(100)-oriented CaPt3P surface (I4mm), 4.0 Å film by r²SCAN => density of states N(E) averaged over approximately E_F ± 0.2 eV 0.456 states/eV per atom
SnSi3Ge2C2 (Pm) by r²SCAN => heat of formation 0.60 eV atom⁻¹
CdSiP2 (I-42d), Ta substituting for Cd, 1 in 10 by r2SCAN+rVV10 => ΔE_sub 2.04 eV
palladium silicide (P31m), As_Si center (site 2 of 2), 1 in 9 by optB86b-vdW => density of states N(E) averaged over approximately E_F ± 0.4 eV 0.206 states/eV per atom